Simulation summary

r2SCAN meta-GGA gives a neutral Os monovacancy (V_Os) in Er8Os5Ag3 (Pm-3m) (Os-rich) an E_f of 0.4 eV. r2SCAN+rVV10 predicts that a neutral Te monovacancy (V_Te) in Ba3Sr6In2As6Te3 (Aem2) (Te-rich) has an E_f of 4.2 eV. r2SCAN meta-GGA gives a neutral Mn monovacancy (V_Mn) in Mn2NiAl (F-43m) (Mn-rich) an E_f of 0.2 eV. r2SCAN meta-GGA predicts that a neutral N monovacancy (V_N) in LaFe2AsN (Cmcm) (N-rich) has an E_f of 3.1 eV.